Simulation summary

Q: What does r²SCAN give for Sr$_4$YBiSe$_4$ in I4/m, tetragonal?
A: The modulus of rigidity is 31 GPa and the elastic modulus (E) is 75 GPa.

Task: estimate the r²SCAN result for Pd3SiTe5 in P31m.
Answer: modulus of rigidity 10 GPa and elastic modulus (E) 27 GPa

Task: estimate the r²SCAN result for AgInGeS4 in I-4.
Answer: modulus of rigidity 16 GPa and elastic modulus (E) 42 GPa

Q: What does r2SCAN+U+rVV10 give for CuSiO$_3$ (copper metasilicate) in C2/m, monoclinic?
A: The modulus of rigidity is 22 GPa and the elastic modulus (E) is 55 GPa.